Rh₂CaAs₂ [I4/mmm, #139]; r²SCAN; Ca 3d projected DOS at the Fermi level (states/eV per Ca atom) 0.30; Rh 4d projected DOS at the Fermi level (states/eV per Rh atom) 0.73; As 4s projected DOS at the Fermi level (states/eV per As atom) 0.038; As 4p projected DOS at the Fermi level (states/eV per As atom) 0.33
Ti2PdP2 [P63/mmc]; r²SCAN; Ti 3d projected DOS at the Fermi level (states/eV per Ti atom) 0.64; Pd 4d projected DOS at the Fermi level (states/eV per Pd atom) 0.085; P 3p projected DOS at the Fermi level (states/eV per P atom) 0.036
Zn₅CuHf₆ [Immm, #71]; r²SCAN; Hf 5d projected DOS at the Fermi level (states/eV per Hf atom) 0.89; Cu 3d projected DOS at the Fermi level (states/eV per Cu atom) 0.22; Zn 3d projected DOS at the Fermi level (states/eV per Zn atom) 0.012
Zn₆Ca₂Ge₃ [P6̄2m, #189]; r²SCAN; Ca 3d projected DOS at the Fermi level (states/eV per Ca atom) 0.31; Zn 3d projected DOS at the Fermi level (states/eV per Zn atom) 0.006; Ge 4s projected DOS at the Fermi level (states/eV per Ge atom) 0.007; Ge 4p projected DOS at the Fermi level (states/eV per Ge atom) 0.17
L12 MnPd3 [Pm-3m]; r²SCAN; Mn 3d projected DOS at the Fermi level (states/eV per Mn atom) 0.17; Pd 4d projected DOS at the Fermi level (states/eV per Pd atom) 0.83
Co₁₀FeMn₄Ge₅ [R3̄m, #166]; r²SCAN; Mn 3d projected DOS at the Fermi level (states/eV per Mn atom) 0.30; Fe 3d projected DOS at the Fermi level (states/eV per Fe atom) 0.073; Co 3d projected DOS at the Fermi level (states/eV per Co atom) 0.25; Ge 4s projected DOS at the Fermi level (states/eV per Ge atom) 0.024; Ge 4p projected DOS at the Fermi level (states/eV per Ge atom) 0.17
Ra2Au [Pnnm]; r²SCAN; Ra 6d projected DOS at the Fermi level (states/eV per Ra atom) 0.78; Au 5d projected DOS at the Fermi level (states/eV per Au atom) 0.023
Zr3ZnAl2 [P4/mmm]; r²SCAN; Zr 4d projected DOS at the Fermi level (states/eV per Zr atom) 1.43; Zn 3d projected DOS at the Fermi level (states/eV per Zn atom) 0.026; Al 3p projected DOS at the Fermi level (states/eV per Al atom) 0.30
SnAu₃Ca₄ [R3̄m, #166]; r²SCAN; Ca 3d projected DOS at the Fermi level (states/eV per Ca atom) 0.34; Au 5d projected DOS at the Fermi level (states/eV per Au atom) 0.033; Sn 5s projected DOS at the Fermi level (states/eV per Sn atom) 0.030; Sn 5p projected DOS at the Fermi level (states/eV per Sn atom) 0.18
In₃Ta₂Ti₄N₃ [C2/c, #15]; r²SCAN; Ti 3d projected DOS at the Fermi level (states/eV per Ti atom) 0.89; Ta 5d projected DOS at the Fermi level (states/eV per Ta atom) 0.69; In 5s projected DOS at the Fermi level (states/eV per In atom) 0.008; In 5p projected DOS at the Fermi level (states/eV per In atom) 0.12; N 2p projected DOS at the Fermi level (states/eV per N atom) 0.064
Pt₂Rh₆Co [C2/m, #12]; r²SCAN; Co 3d projected DOS at the Fermi level (states/eV per Co atom) 0.98; Rh 4d projected DOS at the Fermi level (states/eV per Rh atom) 1.35; Pt 5d projected DOS at the Fermi level (states/eV per Pt atom) 0.76
Zn₂Au₂MgSr [P3̄m1, #164]; r²SCAN; Sr 4d projected DOS at the Fermi level (states/eV per Sr atom) 0.56; Au 5d projected DOS at the Fermi level (states/eV per Au atom) 0.055; Zn 3d projected DOS at the Fermi level (states/eV per Zn atom) 0.005